formula, symmetry, functional, result
Li4OsTcO6, "C2, monoclinic", DFT-r2SCAN, minimum lithium–oxygen bond distance d_min 1.98 Å; minimum osmium–oxygen bond distance d_min 2.00 Å; minimum technetium–oxygen bond distance d_min 2.00 Å
Ti2Ta4C3P3, "C2/c, monoclinic", DFT-r2SCAN, minimum titanium–carbon bond distance d_min 2.18 Å; minimum tantalum–carbon bond distance d_min 2.20 Å; minimum titanium–phosphorus bond distance d_min 2.50 Å
CuMgGeO4, "Imma, orthorhombic", r²SCAN+U, minimum germanium–oxygen bond distance d_min 1.90 Å; minimum copper–oxygen bond distance d_min 1.98 Å; minimum magnesium–oxygen bond distance d_min 1.98 Å
Ba4RhNBr2, "P2/m, monoclinic", r²SCAN+rVV10, minimum barium–nitrogen bond distance d_min 2.76 Å; minimum barium–rhodium bond distance d_min 2.96 Å; minimum barium–bromine bond distance d_min 3.38 Å
PdO2, "R-3m, rhombohedral", r²SCAN+rVV10, minimum palladium–oxygen bond distance d_min 2.01 Å
CuPuH2Cl8, P-1, r²SCAN+U+rVV10, minimum hydrogen–chlorine bond distance d_min 1.30 Å; minimum copper–chlorine bond distance d_min 2.31 Å; minimum plutonium–chlorine bond distance d_min 2.55 Å
Mo2NiB2, Immm, DFT-r2SCAN, shortest B–B distance 1.84 Å; minimum nickel–boron bond distance d_min 2.08 Å; minimum molybdenum–boron bond distance d_min 2.32 Å
MnFe2Zn6, "C2/m, monoclinic", DFT-r2SCAN, shortest Fe–Fe distance 2.47 Å; minimum manganese–iron bond distance d_min 2.55 Å; minimum manganese–zinc bond distance d_min 2.55 Å; minimum iron–zinc bond distance d_min 2.57 Å; shortest Zn–Zn distance 2.58 Å
Tl3Ac2UTe6, "C2/m, monoclinic", r²SCAN+rVV10, minimum uranium–tellurium bond distance d_min 3.19 Å; minimum actinium–tellurium bond distance d_min 3.32 Å; minimum thallium–tellurium bond distance d_min 3.45 Å
Ca2Ag4Zn3In, "P-4m2, tetragonal", DFT-r2SCAN, minimum silver–zinc bond distance d_min 2.53 Å; minimum silver–indium bond distance d_min 2.77 Å; minimum calcium–silver bond distance d_min 3.22 Å
Ti2FePt9, P4/mmm, DFT-r2SCAN, minimum titanium–platinum bond distance d_min 2.72 Å; minimum iron–platinum bond distance d_min 2.76 Å; shortest Pt–Pt distance 2.76 Å
CsPuCl4, "P2_1/c, monoclinic", r²SCAN+U, minimum plutonium–chlorine bond distance d_min 2.66 Å; minimum cesium–chlorine bond distance d_min 3.44 Å
Ba6Ir2Ag, "P-31m, trigonal", DFT-r2SCAN, minimum barium–iridium bond distance d_min 3.05 Å; minimum barium–silver bond distance d_min 3.49 Å
TiVMoGa, "F-43m, cubic", DFT-r2SCAN, minimum titanium–gallium bond distance d_min 2.68 Å; minimum titanium–molybdenum bond distance d_min 2.68 Å; minimum vanadium–molybdenum bond distance d_min 2.68 Å
Tl3CrSe4, I-43m, r²SCAN+rVV10, minimum chromium–selenium bond distance d_min 2.27 Å; minimum thallium–selenium bond distance d_min 3.13 Å
Lu2Au, Pnma, DFT-r2SCAN, minimum lutetium–gold bond distance d_min 2.81 Å